binary-encounter-Bethe (BEB) theory on G0W0 levels//ωB97X-D3(BJ) predicts that gaseous AlCpH2 (name: (cyclopentadienyl)dihydridoaluminium) (remark: not checked against measurements) has a total EI cross section (70 eV) of 15.7 Å², a total EI cross section (100 eV) of 14.9 Å², a total EI cross section (200 eV) of 11.5 Å², a total EI cross section (500 eV) of 6.58 Å² and a total EI cross section (1000 eV) of 3.95 Å². binary-encounter-Bethe (BEB) theory on G0W0 levels//ωB97X-D3(BJ) predicts that gaseous NiCl (name: nickel monochloride) (remark: not checked against measurements; an electronic state is unsure) has a total EI cross section (70 eV) of 7.32 Å², a total EI cross section (100 eV) of 7.52 Å², a total EI cross section (200 eV) of 6.75 Å², a total EI cross section (500 eV) of 4.54 Å² and a total EI cross section (1000 eV) of 2.93 Å². binary-encounter-Bethe (BEB) theory on G0W0 levels//ωB97X-D3(BJ) predicts that gaseous SiH3(StBu) (name: (tert-butanethiolato)silane) (remark: not checked against measurements) has a total EI cross section (70 eV) of 20.2 Å², a total EI cross section (100 eV) of 19.2 Å², a total EI cross section (200 eV) of 14.7 Å², a total EI cross section (500 eV) of 8.34 Å² and a total EI cross section (1000 eV) of 4.99 Å². binary-encounter-Bethe (BEB) theory on G0W0 levels//ωB97X-D3(BJ) gives gaseous Pd(acac) (name: (acetylacetonato)palladium) (remark: not checked against measurements) a total EI cross section (70 eV) of 23.4 Å², a total EI cross section (100 eV) of 23.1 Å², a total EI cross section (200 eV) of 18.9 Å², a total EI cross section (500 eV) of 11.4 Å² and a total EI cross section (1000 eV) of 6.99 Å². binary-encounter-Bethe (BEB) theory on G0W0 levels//ωB97X-D3(BJ) gives gaseous AlCl(NiPr2) (name: chloro(diisopropylamido)aluminium) (remark: not checked against measurements) a total EI cross section (70 eV) of 26.7 Å², a total EI cross section (100 eV) of 25.6 Å², a total EI cross section (200 eV) of 19.9 Å², a total EI cross section (500 eV) of 11.5 Å² and a total EI cross section (1000 eV) of 6.89 Å². binary-encounter-Bethe (BEB) theory on G0W0 levels//ωB97X-D3(BJ) predicts that gaseous TeCl(NMe2) (name: chloro(dimethylamido)tellurium) (remark: not checked against measurements) has a total EI cross section (70 eV) of 17.3 Å², a total EI cross section (100 eV) of 16.4 Å², a total EI cross section (200 eV) of 12.6 Å², a total EI cross section (500 eV) of 7.15 Å² and a total EI cross section (1000 eV) of 4.28 Å². binary-encounter-Bethe (BEB) theory on G0W0 levels//ωB97X-D3(BJ) gives gaseous S(OH)2 (name: dihydroxosulfur) (remark: not checked against measurements) a total EI cross section (70 eV) of 7.46 Å², a total EI cross section (100 eV) of 7.42 Å², a total EI cross section (200 eV) of 6.11 Å², a total EI cross section (500 eV) of 3.69 Å² and a total EI cross section (1000 eV) of 2.27 Å². binary-encounter-Bethe (BEB) theory on Hartree-Fock orbitals with an ωB97M-V threshold predicts that gaseous Se(NH2)(OtBu) (name: amido(tert-butoxo)selenium) (remark: not checked against measurements) has a total EI cross section (70 eV) of 18.0 Å², a total EI cross section (100 eV) of 17.6 Å², a total EI cross section (200 eV) of 14.1 Å², a total EI cross section (500 eV) of 8.28 Å² and a total EI cross section (1000 eV) of 5.03 Å². binary-encounter-Bethe (BEB) theory on G0W0 levels//ωB97X-D3(BJ) predicts that gaseous AgCl(PMe3) (name: chloro(trimethylphosphine)silver) (remark: not checked against measurements) has a total EI cross section (70 eV) of 22.6 Å², a total EI cross section (100 eV) of 21.9 Å², a total EI cross section (200 eV) of 17.4 Å², a total EI cross section (500 eV) of 10.2 Å² and a total EI cross section (1000 eV) of 6.22 Å². binary-encounter-Bethe (BEB) theory on G0W0 levels//ωB97X-D3(BJ) gives gaseous WCl5(NEt2) (name: pentachloro(diethylamido)tungsten) (remark: not checked against measurements) a total EI cross section (70 eV) of 36.6 Å², a total EI cross section (100 eV) of 35.1 Å², a total EI cross section (200 eV) of 27.3 Å², a total EI cross section (500 eV) of 15.7 Å² and a total EI cross section (1000 eV) of 9.47 Å². binary-encounter-Bethe (BEB) theory on G0W0 levels//ωB97X-D3(BJ) predicts that gaseous AlCl(NCO) (name: chloro(isocyanato)aluminium) (remark: not checked against measurements) has a total EI cross section (70 eV) of 10.8 Å², a total EI cross section (100 eV) of 10.5 Å², a total EI cross section (200 eV) of 8.34 Å², a total EI cross section (500 eV) of 4.91 Å² and a total EI cross section (1000 eV) of 2.98 Å². binary-encounter-Bethe (BEB) theory on G0W0 levels//ωB97X-D3(BJ) predicts that gaseous GeH(NH2) (name: amidohydridogermanium) (remark: not checked against measurements) has a total EI cross section (70 eV) of 7.20 Å², a total EI cross section (100 eV) of 6.74 Å², a total EI cross section (200 eV) of 5.07 Å², a total EI cross section (500 eV) of 2.86 Å² and a total EI cross section (1000 eV) of 1.71 Å².